Computed values

According to MS1, a two-dimensional structure of Zr<sub>3</sub>Se<sub>4</sub>Te<sub>2</sub> (C2/m) (1-layer) has an E<sub>vac</sub> − E<sub>CBM</sub> of 4.94 eV.